With optB88-vdW//rev-vdW-DF2, we obtain for atomic carbon adsorbed as a layer on Ru(10-11) (0.93 nm² cell) an E<sub>f</sub> per adsorbate at 1.1 nm⁻² (average, referenced to CH<sub>4</sub>(g) and H<sub>2</sub>(g)) of 0.63 eV, an E<sub>f</sub> per adsorbate at 4.3 nm⁻² (average, referenced to CH<sub>4</sub>(g) and H<sub>2</sub>(g)) of 0.87 eV, an E<sub>f</sub> per adsorbate at 5.4 nm⁻² (average, referenced to CH<sub>4</sub>(g) and H<sub>2</sub>(g)) of 1.05 eV and an E<sub>f</sub> per adsorbate at 7.6 nm⁻² (average, referenced to CH<sub>4</sub>(g) and H<sub>2</sub>(g)) of 1.33 eV.

With optB88-vdW//rev-vdW-DF2, we obtain for adsorbed Al(CH<sub>3</sub>) on the (0001) surface of cobalt (0.85 nm² cell) (remark: not checked against measurements) a mean energy of formation per adsorbate from Al(s), CH<sub>4</sub>(g) and H<sub>2</sub>(g) at 1.2 per nm² of -0.75 eV, a mean energy of formation per adsorbate from Al(s), CH<sub>4</sub>(g) and H<sub>2</sub>(g) at 3.5 per nm² of -0.82 eV, a mean energy of formation per adsorbate from Al(s), CH<sub>4</sub>(g) and H<sub>2</sub>(g) at 4.7 per nm² of -0.85 eV, a mean energy of formation per adsorbate from Al(s), CH<sub>4</sub>(g) and H<sub>2</sub>(g) at 5.9 per nm² of -0.85 eV, a mean energy of formation per adsorbate from Al(s), CH<sub>4</sub>(g) and H<sub>2</sub>(g) at 7.1 per nm² of -0.86 eV and a mean energy of formation per adsorbate from Al(s), CH<sub>4</sub>(g) and H<sub>2</sub>(g) at 8.2 per nm² of -0.79 eV.